Simulation summary

Q: What does PET-OMat-S (machine-learned potential) give for a (010)-oriented surface of monoclinic In3Al2As4Sb in No. 8 (slab thickness = 8.5 Å)?
A: The surface energy γ is 0.5 J/m2.

Q: What does PET-MAD-S 1.6 (machine-learned potential) give for neutral antisite Mo on the Te sublattice (next to 3 W) in hexagonal ordered W0.5Mo0.5Te2 in No. 187 (24-atom supercell, referenced to the pure elements) (remark: doubtful: it includes the strain energy of another functional's geometry)?
A: The ΔEf is 3.6 eV.